We ran RPBE//rev-vdW-DF2 on MoO₂Cl₂* → MoO₂Cl* + Cl* on Mo(111) (remark: this method puts whole depositions too far uphill) and found that its reaction energy (each species adsorbed separately) is -0.75 eV.
When the reaction CH3CH(CH3)C(CH3)CH3* → CH3C(CH3)C(CH3)CH3* + H* on Ru(10-11) is calculated with rev-vdW-DF2, the C-H distance in the transition state (breaking bond) is 1.45 Å, the magnitude of the transition state's imaginary frequency (rigid slab) is 412 cm-1 and the net Bader charge on the adsorbate in the transition state is -0.14 e.